First-principles data

r2SCAN+U run on alpha-bismuth tetratitanate finished: K0 = 127 GPa
r2SCAN run on NaLiZrWN4 (Pc) finished: K0 = 65 GPa
r2SCAN run on LaNiSb (#216) finished: K0 = 84 GPa
r2SCAN+rVV10 run on half-Heusler LiMgSb finished: K0 = 41 GPa
r2SCAN+rVV10 run on InSiPS (#1) finished: K0 = 33 GPa
r2SCAN+U run on Li2Ni3TiO8 (#19) finished: K0 = 137 GPa
r2SCAN+rVV10 run on Na2SbAsSe4 (#1) finished: K0 = 20 GPa
r2SCAN+U run on NpWO6 (#7) finished: K0 = 31 GPa